PBEsol ΔSCF on r2SCAN+rVV10 geometries predicts that a Si atom (in C4H13N2Si; bonded to H and 2 N, and to N of the surface) of the adsorbed product of the step N-SiH2(NEt2)* + NH2 → N-SiH(NH2)(NEt2)* + H (earlier: SiH2(NEt2)2 binds at N-H and loses NEt2 as HNEt2) on NH2/NH-terminated β-Si3N4(0001) with 6.0 NH2 nm⁻² and 6.0 NH nm⁻² (adsorbed at an areal density of 0.67/nm²) (remark: its lab check passed, but had no case like this; the product may have lower forms) has a Si 2p3/2 binding energy (referenced to the vacuum level of the adsorbate-free surface, calibrated to one measured line) of 105.00 eV and a Si 2p3/2 BE shift from the substrate signal of 0.45 eV.

PBEsol ΔSCF on r2SCAN+rVV10 geometries gives a Si atom (bonded to 3 C and N) of intact adsorbed SiMe3(NMe2) on clean silicon (111) surface with its 2×2 adatom–rest-atom reconstruction (adsorbed at an areal density of 0.65/nm²) (remark: its lab check passed, but had no case like this; the real surface's full reconstruction is left out) a Si 2p3/2 binding energy (referenced to the vacuum level of the adsorbate-free surface, calibrated to one measured line) of 106.76 eV and a Si 2p3/2 BE shift from the substrate signal of 2.53 eV.

HSE06 ΔSCF on r2SCAN+rVV10 geometries gives a surface Si atom (bonded to Si and 2 Ge, and to Cl of the adsorbate; 0.6 Å below the adsorbate-free surface's top heavy atom) beside intact adsorbed Si2Cl6 on bare Si0.5Ge0.5(100), with buckled dimers (p(2×2)) (coverage 0.82 per nm²) (remark: its lab check passed, but had no case like this; one random arrangement of the alloy; at best metastable, as a reacted form is lower) a Si 2p3/2 binding energy (referenced to the vacuum level of the adsorbate-free surface, calibrated to one measured line) of 105.01 eV and a Si 2p3/2 BE shift from the substrate signal of 0.78 eV.

PBEsol ΔSCF on r2SCAN+rVV10 geometries gives a surface Si atom (bonded to 2 Si and 3 Ti, and to O of the adsorbate; level with the adsorbate-free surface's top heavy atom) beside intact adsorbed HCHO on clean C54-TiSi2(001) (adsorbed at an areal density of 0.64/nm²) (remark: its lab check passed, but had no case like this; the thin slab distorts; the surface is metastable, as it has a lower form) a binding energy of the Si 2p3/2 photoemission line (zero at the Fermi level, calibrated using one measured line) of 99.91 eV and a Si 2p3/2 BE shift from the substrate signal of 0.75 eV.

RPBE ΔSCF on r2SCAN+rVV10 geometries gives a Si atom (in Cl3Si; bonded to 3 Cl, and to Cu of the surface) of reacted SiCl4 (split into Cl3Si (on Cu) and Cl (on Cu)) on pristine Cu(100) (adsorbed at an areal density of 0.99/nm²) (remark: its lab check passed, but had no case like this; other products may be lower) a binding energy of the Si 2p3/2 photoemission line (zero at the Fermi level, calibrated using one measured line) of 101.49 eV.

RPBE ΔSCF on r2SCAN+rVV10 geometries gives a Si atom (in SiH; bonded to H, and to 4 Ta of the surface) of reacted SiH2I2 (split into SiH (on Ta), H (on Ta) and 2 × I (on Ta)) on pristine Ta(110) (adsorbed at an areal density of 0.81/nm²) (remark: its lab check passed, but had no case like this; other products may be lower) a binding energy of the Si 2p3/2 photoemission line (zero at the Fermi level, calibrated using one measured line) of 98.37 eV.

HSE06 ΔSCF on r2SCAN+rVV10 geometries predicts that a Si atom (bonded to 3 Cl and Si) of intact adsorbed Si2Cl6 on bare monoclinic ZrO2(-111) (coverage 0.75 per nm²) (remark: its lab check passed, but had no case like this; at best metastable, as a reacted form is lower) has a Si 2p3/2 binding energy (referenced to the vacuum level of the adsorbate-free surface, calibrated to one measured line) of 107.66 eV.

PBEsol ΔSCF on r2SCAN+rVV10 geometries predicts that a Si atom (in Cl3Si; bonded to 3 Cl, and to Pt of the surface) of reacted Si2Cl6 (split into Cl3Si (on Pt), Cl2Si (on Pt) and Cl (on Pt)) on pristine Pt(111) (adsorbed at an areal density of 0.94/nm²) (remark: its lab check passed, but had no case like this; other products may be lower) has a binding energy of the Si 2p3/2 photoemission line (zero at the Fermi level, calibrated using one measured line) of 101.39 eV.

PBEsol ΔSCF on r2SCAN+rVV10 geometries predicts that a Si atom (in SiH3; bonded to 3 H, and to O of the surface) of reacted SiH3Cl (split into SiH3 (on O) and Cl (on Hf)) on amorphous HfO2 with 6.7 OH per nm² (coverage 0.84 per nm²) (remark: its lab check passed, but had no case like this; one small patch, and a learned potential made the glass; other products may be lower) has a Si 2p3/2 binding energy (referenced to the vacuum level of the adsorbate-free surface, calibrated to one measured line) of 105.74 eV.

PBEsol ΔSCF on r2SCAN+rVV10 geometries predicts that a surface Si atom (bonded to 3 Co and Si, and to Cl and Mo of the adsorbate; 0.1 Å above the adsorbate-free surface's top heavy atom) beside reacted MoOCl4 (split into Cl2MoO (on Co and Si), Cl (on Si) and Cl (on Co and Si)) on CoSi2(111) (bare, Si-Co-Si termination) (adsorbed at an areal density of 0.91/nm²) (remark: its lab check passed, but had no case like this; other products may be lower) has a binding energy of the Si 2p3/2 photoemission line (zero at the Fermi level, calibrated using one measured line) of 99.89 eV and a Si 2p3/2 BE shift from the substrate signal of 0.31 eV.

HSE06 ΔSCF on r2SCAN+rVV10 geometries predicts that a surface Si atom (bonded to 4 O, and to N of the adsorbate; 1.4 Å below the adsorbate-free surface's top heavy atom) beside intact adsorbed HNMe2 on amorphous SiO2 with 4.1 F per nm² (coverage 0.69 per nm²) (remark: its lab check passed, but had no case like this; one small patch, and a learned potential made the glass; the surface is metastable, as it has a lower form) has a Si 2p3/2 binding energy (referenced to the vacuum level of the adsorbate-free surface, calibrated to one measured line) of 109.54 eV and a Si 2p3/2 BE shift from the substrate signal of -0.03 eV.

PBEsol ΔSCF on r2SCAN+rVV10 geometries predicts that a Si atom (in a molecule with no bond to the surface; bonded to 3 H and N) of intact adsorbed SiH3(NiPr2) on pristine Rh(111) (adsorbed at an areal density of 1.01/nm²) (remark: its lab check passed, but had no case like this; at best metastable, as a reacted form is lower; the hole is probably overscreened in this small cell; a charge-transfer final state, so the main line may lie higher) has a binding energy of the Si 2p3/2 photoemission line (zero at the Fermi level, calibrated using one measured line) of 100.85 eV.